According to PET-OMAD-S (machine-learned potential), Na4Mg2Zn2SbAs3 (space group Fmm2) has a highest zone-center phonon frequency of the computed cell of 270.6 cm-1.
According to DFT-PBEsol, orthorhombic NaKRbF3 (space group Imm2, No. 44) has a highest zone-center phonon frequency of the computed cell of 327.5 cm-1.